Calculated properties

r²SCAN predicts that F4 H1 K5 in R-3m has a volume per atom of 19.4 A^3/atom.
r²SCAN gives Mn3 N1 Ru1 in Pmmm a ρλ product along the least favorable axis of 35.6 ×10⁻¹⁶ Ω m².
r²SCAN gives Ga1 Ir2 Sc1 in P4/mmm an interband contribution to ε_2 at 0.5 eV of 23, an interband contribution to ε_2 at 0.75 eV of 23, an interband contribution to ε_2 at 1 eV of 26, an interband contribution to ε_2 at 1.25 eV of 27, an interband contribution to ε_2 at 1.5 eV of 23 and an interband contribution to ε_2 at 2 eV of 23.
r2SCAN+rVV10 gives Cl4 N1 Re1 in I4 a hole effective mass m_h* in the (001) plane of 1.6 m_0 and a c-axis hole effective mass of 4.3 m_0.
r²SCAN gives SrAu2GaSn in P4/nmm an Au–Ga nearest-neighbor distance of 2.52 Å, an Au–Sn nearest-neighbor distance of 2.86 Å and a Sr–Au nearest-neighbor distance of 3.45 Å.
r2SCAN+U gives Ba2 In1 O6 Pu1 in I4/m a heat of formation of -2.91 eV per atom.
r2SCAN+rVV10 predicts that Sc1 Se3 in Cmcm has a plasma energy of 7.00 eV, a root mean square (RMS) electron velocity on the Fermi surface of 16.1 ×10⁵ m/s, a ρ·λ of 16.3 ×10⁻¹⁶ Ω m², a lowest plasma frequency ω_p of 0.50 eV, a maximum Drude plasma frequency of 8.60 eV and a figure of merit ρλ along the optimal transport axis of 10.8 ×10⁻¹⁶ Ω m².
r²SCAN gives BaRhAl6 in P4/mmm a plasma energy of 4.73 eV, a root mean square (RMS) electron velocity on the Fermi surface of 6.95 ×10⁵ m/s, a ρ·λ of 16.0 ×10⁻¹⁶ Ω m², a lowest plasma frequency ω_p of 3.30 eV, a maximum Drude plasma frequency of 5.30 eV and a figure of merit ρλ along the optimal transport axis of 12.9 ×10⁻¹⁶ Ω m².
r2SCAN+U gives Mn2Sn(PO4)3 in R-3c a density of states at the Fermi energy of 0.16 per eV per atom.
r²SCAN gives Mg2 Pt9 Ta1 in P4/mmm a reflectivity (450 nm) of 65 %, a reflectivity (550 nm) of 66 %, a reflectivity (633 nm) of 62 % and a reflectivity (650 nm) of 60 %.
r2SCAN+rVV10 predicts that Au4 Ba3 P2 in C2/m (remark: metallic, and in good metals electrons carry most of the heat) has a ratio of bulk to shear moduli (K/G) of 2.04, a longitudinal speed of sound of 3.46 km/s, a transverse wave speed c_T of 1.88 km/s, an average acoustic velocity of 2.10 km/s, a Debye temperature (Θ_D) of 211 K and a κ_L,min of 0.46 W m⁻¹ K⁻¹.
r²SCAN gives Ce1 Ni1 Sn3 in Cmmm a Sn 5s electron count per atom (filled states) of 1.4, a Sn 5s-band center vs. E_F (occupied states) of -7.69 eV, a Sn 5p electron count per atom (filled states) of 2.7 and a Sn 5p-band center vs. E_F (occupied states) of -2.99 eV.
r2SCAN+rVV10 gives In1 La1 Se2 in Amm2 a La 5d electron count per atom (filled states) of 1.9, a La 4f electron count per atom (filled states) of 0.2, a lanthanum 4f band centre (filled states only, valence band top at zero) of -2.41 eV, an In 5s electron count per atom (filled states) of 1.4, an indium 5s band centre (filled states only, valence band top at zero) of -4.97 eV and an In 5p electron count per atom (filled states) of 1.4.
r2SCAN+U gives Cr1 Mg1 O6 Si2 in C2/c a heat of formation of -2.83 eV per atom.
r²SCAN gives Cu3 Sn4 in C2/m an interband contribution to ε_2 at 0.5 eV of 110, an interband contribution to ε_2 at 0.75 eV of 84, an interband contribution to ε_2 at 1 eV of 68, an interband contribution to ε_2 at 1.25 eV of 55, an interband contribution to ε_2 at 1.5 eV of 36 and an interband contribution to ε_2 at 2 eV of 23.
r²SCAN predicts that Cu4 Ge4 Sm3 in Immm has a volume per atom of 18.2 A^3/atom.